DFT results

| Formula | Case | Theory | Remark | Lower limit of log10 of the uptake rate on H-covered Ru over that on SiO2 (150 °C) | Lower limit of log10 of the uptake rate on H-covered Ru over that on SiO2 (250 °C) | Upper limit of log10 of the uptake rate on H-covered Ru over that on SiO2 (150 °C) | Upper limit of log10 of the uptake rate on H-covered Ru over that on SiO2 (250 °C) |
|---|---|---|---|---|---|---|---|
| Ru(0001), with a full layer of H in fcc hollows versus amorphous SiO2 with 4.1 OH per nm² | initial uptake of HfCl4 after the inhibitor (dimethylamino)trimethylsilane (100 Pa; a layer with a one-molecule gap in each cell wherever it stays), p_precursor = 10 Pa | transition-state theory on r²SCAN+rVV10 (no better than guessing on published processes) | this method missed its lab check on sticking probabilities; first steps on ideal surfaces, not a film's selectivity; one patch of a glass that a learned potential made; the limits are for a further step that takes 1 s or no time; the slab has a lower form; this approach missed its lab check on selectivity; uptake on SiO2 may be too high | -13.8 | -13.6 | -9.5 | -7.7 |